Calculated properties

Compound; Space group; Case; Method; Remark; Result
Al3TiO6; R3, #146; -; PBEsol; -; "density of states within about 0.2 eV of the Fermi level 0.526 states/eV per atom; spin polarisation near the Fermi level 100 %; largest spin moment on one atom 0.774 μB"
HfZr5Au2Ag; Fmm2; +4.5% biaxial strain in the (001) plane; PBEsol; -; "density of states within about 0.2 eV of the Fermi level 0.735 states/eV per atom; energy relative to the unstrained cell 22.53 meV/atom; mean in-plane stress, positive in tension 3.901 GPa"
B2 MgLu; Pm-3m; -; r2SCAN; -; "density of states within about 0.2 eV of the Fermi level 0.959 states/eV per atom; mean Fermi velocity 4.391 10⁵ m/s"
diamond-structure Pb; Fd-3m, #227; -; PW91; -; "density of states within about 0.2 eV of the Fermi level 0.301 states/eV per atom; mean Fermi velocity 7.716 10⁵ m/s"
RuNi; R-3m; +2% biaxial strain in the (0001) plane; PBEsol; -; "density of states within about 0.2 eV of the Fermi level 1.377 states/eV per atom; mean Fermi velocity 3.637 10⁵ m/s; energy relative to the unstrained cell 17.10 meV/atom; mean in-plane stress, positive in tension 11.11 GPa"
HfTa2Nb2N5; I4mm; +0.8% biaxial strain in the (001) plane; PBEsol; doubtful; "density of states within about 0.2 eV of the Fermi level 0.374 states/eV per atom; energy relative to the unstrained cell 3.394 meV/atom"
ZrAs; Fm-3m, #225; -; PBEsol; -; "density of states within about 0.2 eV of the Fermi level 0.492 states/eV per atom; mean Fermi velocity 7.452 10⁵ m/s"
VTaSe5; I4mm, #107; at 2 GPa; rev-vdW-DF2; -; density of states within about 0.2 eV of the Fermi level 0.659 states/eV per atom